hexagonal strontium digallide (SrGa2) (P6/mmm), lattice parameters set to LaGa2 values by GGA-PBEsol => resistivity at 300 K 45.2 μΩ cm
tetragonal BaScAu2 (P4/mmm) by GGA-PBEsol => resistivity at 300 K 34.8 μΩ cm
tetragonal HfZrPd2Cu2Al2 (P-4m2) by r2SCAN meta-GGA => resistivity at 300 K 37.4 μΩ cm
monoclinic MoCu (P21/m), lattice parameters set to MoAg values by r2SCAN meta-GGA => resistivity at 300 K 29.2 μΩ cm
tetragonal Ni2CuIn (I4/mmm) by r2SCAN meta-GGA => resistivity at 300 K 4.5 μΩ cm
SrYAu2Zn2 (P-3m1) by GGA-PBEsol => resistivity at 300 K 25.8 μΩ cm
tetragonal ZrNiGe (P4/nmm) by GGA-PBEsol => resistivity at 300 K 34.4 μΩ cm
tetragonal Hf4RhAg (P4/mmm) by GGA-PBEsol => resistivity at 300 K 23.2 μΩ cm
cubic W6SiAs (Pm-3), lattice parameters set to V6SiAs values by r2SCAN meta-GGA => resistivity at 300 K 10.1 μΩ cm
BaPdRhGe2 (I-4m2) by r2SCAN meta-GGA => resistivity at 300 K 49.9 μΩ cm
Ag3Al5 (Fmm2) by r2SCAN meta-GGA => resistivity at 300 K 7.7 μΩ cm
tetragonal LaPtAlSi2 (I4mm) by r2SCAN meta-GGA => resistivity at 300 K 29.0 μΩ cm